DFT results

- BaPbZr₂O₆ in Cm, #8: vdW-DF-cx calculated largest spacing between adjacent energy levels near the Fermi level 3.425 eV, calculated gap between the highest occupied and lowest unoccupied levels 3.425 eV
- Ga₂AlAs₃ in C2, #5, Ge_As defect (site 2 of 3), 1 of 24 replaced: WC calculated largest spacing between adjacent energy levels near the Fermi level 0.845 eV, calculated gap between the highest occupied and lowest unoccupied levels 0.000 eV